With r2SCAN+rVV10, we obtain for a shorted capacitor of wurtzite Al0.67Sc0.33N (0001) between Mo(110) electrodes (8 cation planes thick, ordered alloy with zigzag chains of the rarer cation, at +1% biaxial strain, bcc Mo strained to fit the film, abrupt single-domain model, planes counted from the interface that the polarization points away from) (remark: not checked against measurements) a Bader charge averaged over the cations in cation plane 7 of 2.22 e and a Bader charge averaged over the cations in cation plane 8 of 2.05 e. With HSE06 ΔSCF on r2SCAN+rVV10 geometries, we obtain for a surface O atom (bonded to 2 Al, and to Al of the adsorbate; level with the adsorbate-free surface's top heavy atom) beside the adsorbed product of the step O-H* + AlMe2(OiPr) → O-AlMe(OiPr)* + CH4 on hydroxylated (0001) surface of α-Al₂O₃ with a bridging OH density of 15.3 nm⁻² (surface coverage 0.73 nm⁻²) (remark: its lab check passed, but had no case like this; the product may have lower forms) an O 1s core-level binding energy (CLBE, from the surface's pre-adsorption vacuum level, aligned to one measured peak) of 533.82 eV and a ΔE_B(O 1s) relative to the substrate line of -0.33 eV. With PBE0-D3(BJ)/SMD//B3LYP-D4, we obtain for the reaction of the H₂PO₄⁻ anion with TaO(OH)₂–OTaO(OH)₂ (model compound for Ta₂O₅) that cleaves the Ta–O linkage in water (plus 3 explicit H2O, etchant conc. 1 M, route beginning with attachment of the incoming group to the metal) (remark: this method missed its lab check; the metal has fewer neighbors than in many solids, so may react far more easily than its film; the metal may hold too few waters; ωB97M-V's barriers on metals are below measured ones; forms with a further bridge, which can be much lower, were left out) a Δ‡G at 25 °C (greatest increase from the reactants or any preceding local minimum, counting those off the path) of 54.8 kJ mol⁻¹ and a log10 of the per-bond transition state theory rate in s⁻¹ at 25 °C in 1 M etchant of 3.2. With DD-RSH-CAM, we obtain for P on O's site in ZrSiO4 (space group I41/amd) (remark: this method missed its lab check on levels) a FWHM at 300 K of the luminescence from hole capture by a centre of charge -1 of 0.66 eV.